Simulation summary

We ran r2SCAN+SOC on a neutral Ru vacancy in Hf2RuZn (space group P4/mmm) (32-atom cell) and found that its density of states within about 0.4 eV of the Fermi level is 0.418 states/eV per atom.
When TiTaV2O6 (space group #146) is calculated with DFT (PBEsol), the density of states within about 0.4 eV of the Fermi level is 0.479 states/eV per atom, the spin polarisation near the Fermi level is 34.26 % and the largest spin moment on one atom is 1.378 μB.
When WTi2VC4 (space group #166) is calculated with r2SCAN+rVV10, the density of states within about 0.4 eV of the Fermi level is 0.355 states/eV per atom.
We ran MS-PBEl on Zr2VCo3 (space group #166) and found that its density of states within about 0.4 eV of the Fermi level is 0.890 states/eV per atom.